Calculations on Ge3Si3N8 (space group P-6) with PBEsol yield a lowest ω_opt(Γ) (< 0 if imaginary) of 136.0 cm-1 and an ε∞ (isotropic average) of 4.723.

Calculations on orthorhombic WTiSi2 (space group Imm2) with PBE yield a calculated E_gap of 0.00 eV.

With PBEsol, we obtain for rhombohedral sodium antimony disulfide (NaSbS2) (space group R-3m) a crystallographic density Dx of 3.881 g cm⁻³, a mean nearest-neighbor separation of 2.784 angstrom, an a of 3.928 angstrom, a lattice constant c of 20.07 angstrom and an average Sb-site bond length (6 nearest neighbors) of 2.749 angstrom. As measured, NaSbS2 (β, NaCl type, high-temperature modification, Fm-3m) has a density of 3.54 g/cm³ (directly measured, not X-ray density).

With SevenNet-l3i5 (machine-learned potential), we obtain for W2ZrSi2 (space group I4/mmm) a mean atomic volume of 17.3 Å³ per atom.